Calculated properties

## Pd-Au compound PdAu$_{4}$ (C2/m, No. 12), +3% equibiaxial strain in (010)
PBEsol results
⟨σ$_{∥}$⟩ (tension positive): 4.415 GPa

## ordered Ge$_{0.8}$Si$_{0.2}$ (Imma, No. 74), -0.75% equibiaxial strain in (010)
PBE results
⟨σ$_{∥}$⟩ (tension positive): -1.207 GPa

## ordered Ge$_{0.25}$Si$_{0.75}$ (R3m, No. 160), -2.4% equibiaxial strain in (0001)
PBEsol results
⟨σ$_{∥}$⟩ (tension positive): -5.338 GPa

## ordered Hf$_{0.5}$Ti$_{0.5}$O$_{2}$ (Cm, No. 8), +3% equibiaxial strain in (010)
r2SCAN results
⟨σ$_{∥}$⟩ (tension positive): 8.963 GPa

## ordered Ge$_{1.5}$Si$_{1.5}$N$_{4}$ (R3, No. 146), -1.2% equibiaxial strain in (10-10)
PBE results
⟨σ$_{∥}$⟩ (tension positive): -5.418 GPa

## Pb$_{5}$Ge$_{11}$ (lead germanide) (P3m1, No. 156), +3% equibiaxial strain in (0001), other strain components zero
r2SCAN results
⟨σ$_{∥}$⟩ (tension positive): 3.082 GPa

## Ba$_{3}$Ti$_{2}$SnO$_{9}$ (barium titanium tin oxide) (Cmmm, No. 65), -3% equibiaxial strain in (001)
PBE results
⟨σ$_{∥}$⟩ (tension positive): -10.65 GPa

## K$_{2}$NaAlF$_{6}$ (dipotassium sodium hexafluoroaluminate) (Fm-3m, No. 225), +3% equibiaxial strain in (110), other strain components zero
PBE+D3 results
⟨σ$_{∥}$⟩ (tension positive): 2.754 GPa

## Ag-Zn-Cd-Sn compound Ag$_{3}$Zn$_{3}$CdSn (Pmm2, No. 25), +1.6% equibiaxial strain in (100)
PBE results
⟨σ$_{∥}$⟩ (tension positive): 1.931 GPa

## ordered CsSn$_{0.5}$Ge$_{0.5}$Br$_{1.5}$Cl$_{1.5}$ (Pmmm, No. 47), -3% equibiaxial strain in (001)
PBEsol results
⟨σ$_{∥}$⟩ (tension positive): -2.312 GPa

## HfGeO4 (I41/a), -1.5% biaxial strain in the (001) plane
PBEsol results
⟨σ$_{∥}$⟩ (tension positive): -7.795 GPa

## ordered NiGe$_{0.5}$Si$_{0.5}$ (Pmn2$_{1}$, No. 31), +3% equibiaxial strain in (001), other strain components zero
PBE results
⟨σ$_{∥}$⟩ (tension positive): 8.802 GPa